With r2SCAN meta-GGA, we obtain for a Zn atom (bonded to 4 O; 3.57 Å from the defect) at an O vacancy holding one H (charge +1; as H on metal; the missing O was bonded to 2 Ga and 2 Zn; nearest metals Ga at 1.8 Å, Ga at 2.1 Å, Zn at 2.4 Å, Zn at 2.4 Å and Zn at 3.5 Å) in amorphous gallium zinc oxide with an atomic Ga:Zn ratio of 1:1 (remark: such values missed their lab check; a learned potential made the glass; the sign means little, as η is near 1) a nuclear quadrupole coupling constant C_Q of ⁶⁷Zn of 13.2 MHz and a quadrupolar asymmetry parameter η_Q of 0.99. Calculations on Li on Zr's site in HfZrO4 in Cmmm with HSE06 hybrid DFT (remark: the host's gap may be too narrow) yield a (+2/+3) CTL above the VBM of 0.31 eV, a (+2/+3) CTL below the CBM of 5.05 eV, a (+1/+2) CTL above the VBM of 1.00 eV, a (+1/+2) CTL below the CBM of 4.36 eV, a (-3/+1) CTL above the VBM of 1.22 eV and a (-3/+1) CTL below the CBM of 4.14 eV.